{"formula": "clean (110) surface of molybdenum", "case": "reaction CF3COOH → C2OF3* + O* + H* (in which further bonds part too), 1.12 nm² surface unit cell, gas-phase pressure of 10 Pa", "xc": "transition-state theory on rev-vdW-DF2//r2SCAN+rVV10", "remark": "this method missed its lab check on sticking probabilities", "Arrhenius activation energy Ea with the adsorbed state as initial state, T = 250 °C [eV]": 0.45, "log10 of the rate constant from the adsorbed state in s⁻¹ at 250 °C": 8.8, "decadic logarithm of the reaction probability per incident molecule at 250 °C": 0.0}